First-principles data

Nb-Cu-In compound NbCuIn2 (P4/mmm, tetragonal), niobium-site titanium (Ti_Nb), sublattice concentration 1/8 by HSE06 → ΔE_sub -0.42 eV
SrNbIr (P4/nmm), Hf substituting for Nb, 1 in 8 by PET-OMat-S (machine-learned potential) → ΔE_sub -0.75 eV
In2Ag2GeSe6 (Cc, monoclinic), germanium-site vanadium, sublattice concentration 1/4 by PBEsol → ΔE_sub -0.39 eV
magnesium iron bismuth oxide (MgFeBi2O6) (R3, rhombohedral), bismuth-site arsenic (As_Bi) (site 2 of 2), sublattice concentration 1/8 by PBEsol (remark: doubtful: the cells may differ in a second way, such as a distortion that only some of them made, so their differences needn't come from the stated change) → ΔE_sub 2.70 eV
Au-Ag-Ga compound Au5AgGa (P4/mmm, tetragonal), gallium-site aluminum (Al_Ga), sublattice concentration 1/4 by PET-OMAD-S (machine-learned potential) → ΔE_sub -0.57 eV
copper mercury gallium selenide (CuHg2GaSe4) (I-4, tetragonal), gallium-site nickel (Ni_Ga), sublattice concentration 1/5 by HSE06 (remark: doubtful: it includes the strain energy of another functional's geometry) → ΔE_sub 1.63 eV
CdCu2GeS3Se (Cm, monoclinic), cadmium-site silver (Ag_Cd), sublattice concentration 1/4 by HSE06 (remark: doubtful: it includes the strain energy of another functional's geometry) → ΔE_sub 1.64 eV
perovskite sodium uranate(V), oxygen-site nitrogen (N_O) (4-fold site), sublattice concentration 1/24 by PBEsol → ΔE_sub 3.40 eV